Computed values

r2SCAN+rVV10 run on Pb2O3(10-1) with a MgO(100) overlayer finished: work of separation = 0.735 J/m², shortest distance across = 2.13 Å, interface dipole = -0.297 eV
r2SCAN+rVV10 run on C2/m Ga2O3(100) on I-42d AgAlS2(101) finished: work of separation = 0.625 J/m², shortest distance across = 1.87 Å, interface dipole = -1.27 eV
r2SCAN+rVV10 run on CdZnTe2(100) [zincblende (110)] with a WSe2(0001) overlayer finished: work of separation = 0.218 J/m², shortest distance across = 3.50 Å, interface dipole = -0.0339 eV
r2SCAN+rVV10 run on TlInS2(0001) with a TiAl(001) overlayer (remark: this method failed a lab check: work of separation) finished: work of separation = 0.893 J/m²